DFT-HSE06 predicts that a nearest-neighbor Cu_i–Ca_Hf pair in monoclinic HfO2 (charge 0, spin 1/2, about C1 symmetry, nucleus: Ca with 7 O at 2.19 to 2.40 Å and 1 Cu at 2.52 Å, part of the defect, 2.52 Å from the atom with the most spin) (remark: the isotropic part lacks core polarization) has a ⁴³Ca principal hyperfine constant A_1 (smallest in magnitude) of 1.34 MHz, a ⁴³Ca principal hyperfine constant A_2 (middle in magnitude) of 1.63 MHz and a principal ⁴³Ca hyperfine coupling largest in magnitude of 1.67 MHz.

DFT-HSE06 gives a nearest-neighbor Li_Ga–Ca_Ga pair in GaN (charge -2, spin 1/2, about Cs symmetry, nucleus: Ca with 5 N at 2.19 to 2.93 Å, part of the defect, 2.19 Å from the atom with the most spin) (remark: the isotropic part lacks core polarization) a ⁴³Ca principal hyperfine constant A_1 (smallest in magnitude) of -18.5 MHz, a ⁴³Ca principal hyperfine constant A_2 (middle in magnitude) of -18.7 MHz and a principal ⁴³Ca hyperfine coupling largest in magnitude of -39.0 MHz.